Simulation summary

crystal  symmetry  case  method  result
Pt3Au  C2/m  Ag substituting for Au, 1 in 9  PET-OMat-S (machine-learned potential)  substitution energy -0.17 eV
KTlTe2  I4/mcm  Sb substituting for Te, 1 in 16  HSE06  substitution energy 1.53 eV
RuNi2Al3  P4/mmm  (101) surface, 5.6 Å film  PET-OMat-S (machine-learned potential)  surface energy 2.28 J/m²
CrSeI  P21/m  S_Se center, 1/8 substitution  r2SCAN+SOC  net spin moment of the cell 24.02 μB; largest spin moment on one atom 3.226 μB; largest orbital moment on one atom, in size 0.015 μB